First-principles data

[r²SCAN+rVV10] Fm-3m Na2Se(111) on P63/mmc MoTe2(0001), fit 2: work of separation = 0.257 J/m², shortest distance across = 3.20 Å, interface dipole = -0.543 eV
[r²SCAN+rVV10] orthorhombic Ag3Sn(001) on top of cubic RhSi(100): work of separation = 1.86 J/m², shortest distance across = 2.59 Å, contact potential = -0.215 eV
[r²SCAN+rVV10] face-centered cubic Pt(100) on top of monoclinic Li3TaO4(001) (remark: this method failed a lab check: work of separation): work of separation = 1.19 J/m²
[r²SCAN+rVV10] Fm-3m Al(100) on P4/nmm BaHfN2(001) (remark: this method failed a lab check: work of separation): work of separation = 1.01 J/m²
[r²SCAN+rVV10] orthorhombic MoP2(010) on top of orthorhombic Nb2B3(010): work of separation = 3.19 J/m², shortest distance across = 2.34 Å, contact potential = 0.771 eV
[r²SCAN+rVV10] orthorhombic VB(001) on top of tetragonal NbPd3(001): work of separation = 4.95 J/m², shortest distance across = 2.19 Å, contact potential = -0.672 eV
[r²SCAN+rVV10] L12 Ni3Si(100) on top of cubic ScPt3(100), lattice match 3: work of separation = 4.26 J/m², shortest distance across = 2.42 Å, contact potential = 0.336 eV
[r²SCAN+rVV10] cubic TiRu(100) on top of t-ZrO2(001), lattice match 4 (remark: this method failed a lab check: work of separation): work of separation = 2.42 J/m²
[r²SCAN+rVV10] normal spinel MgIn2S4(100) on top of cubic BaSe(100): work of separation = 0.450 J/m², shortest distance across = 2.63 Å, interface dipole = 1.94 eV
[r²SCAN+rVV10] hexagonal BN(0001) on top of hexagonal InN(10-10): work of separation = 0.508 J/m², shortest distance across = 1.68 Å, interface dipole = 0.272 eV
[r²SCAN+rVV10] HfO2(010) (Pbca) on top of pyroxene-type BiGaO3(100), lattice match 3: work of separation = 2.61 J/m², shortest distance across = 1.88 Å, interface dipole = 0.447 eV
[r²SCAN+rVV10] F-43m AlSb(110) on Pnma CaTiO3(100): work of separation = 0.920 J/m², shortest distance across = 1.74 Å, interface dipole = 0.430 eV
[r²SCAN+rVV10] P63/mcm Nb5N6(0001) on P63mc MgTe(10-10) (remark: this method failed a lab check: work of separation): work of separation = 1.50 J/m²
[r²SCAN+rVV10] L21 Co2MnSn(111) on top of α-Al(111): work of separation = 4.40 J/m², shortest distance across = 2.27 Å, contact potential = 0.0247 eV
[r²SCAN+rVV10] tetragonal MgH2(100) on top of hexagonal MoTe2(0001): work of separation = 0.230 J/m², shortest distance across = 3.06 Å, interface dipole = 0.171 eV
[r²SCAN+rVV10] P63/mmc Hf(0001) on Pnma NiGe(001): work of separation = 4.09 J/m², shortest distance across = 2.59 Å, contact potential = -0.0337 eV
[r²SCAN+rVV10] C2/m As2Te3(100) on P4/nmm SmSF(001): work of separation = 0.325 J/m², shortest distance across = 3.29 Å, interface dipole = -0.545 eV
[r²SCAN+rVV10] fcc Cu(110) on top of cubic PdCu3(110), lattice match 3: work of separation = 4.30 J/m², shortest distance across = 2.49 Å, contact potential = -0.0183 eV
[r²SCAN+rVV10] tetragonal CoPt(001) on top of tetragonal BaNb4O6(001): work of separation = 1.99 J/m², shortest distance across = 2.11 Å, contact potential = 1.39 eV
[r²SCAN+rVV10] high-temperature BaGeO3(001) on top of hexagonal MoS2(0001): work of separation = 0.344 J/m², shortest distance across = 2.91 Å, interface dipole = -0.478 eV
[r²SCAN+rVV10] TiN(001)/ZnO(11−20) interface (remark: this method failed a lab check: a work of adhesion's change between two substrates): work of separation = 1.31 J/m², work of adhesion (at most twice the metal's surface energy) = 1.31 J/m², contact angle = 106 degrees
[r²SCAN+rVV10] cubic BN(100) on top of tetragonal Rb2HgO2(001): work of separation = 0.710 J/m², shortest distance across = 1.40 Å, interface dipole = 3.32 eV
[r²SCAN+rVV10] R-3m Ba2NF(10-14) on P4/nmm BiOCl(001): work of separation = 0.599 J/m², shortest distance across = 3.33 Å, interface dipole = -1.89 eV
[r²SCAN+rVV10] cubic BaS(100) on top of hexagonal InGaO3(10-12): work of separation = 0.771 J/m², shortest distance across = 2.52 Å, interface dipole = -1.69 eV